Mn-Co-Pt-Al compound MnCoPtAl (F$\bar{4}$3m, #216), double counting: fixed, kelvin: 1200 by PBEsol+DMFT at 1200 K with a fixed double counting => minimum of the magnetic-ion character at the VBM and at the CBM (DMFT, 0 if gapless or if the gap is set by a wide band) 0.0 %
CsHgOBr (Cmcm, #63) by r²SCAN+rVV10 => magnetization M 0.00 μB per atom
double perovskite Ca2FeWO6 (P21/c) by r²SCAN+U => maximum on-site magnetic moment 3.44 Bohr magnetons, magnetization 0.00 T, energy advantage of parallel spin alignment over the best alternative arrangement -7 meV per magnetic atom
Ag(NO$_{2}$)$_{2}$ (C2/m, #12) by r2SCAN => average volume per atom 14.8 Å^3/atom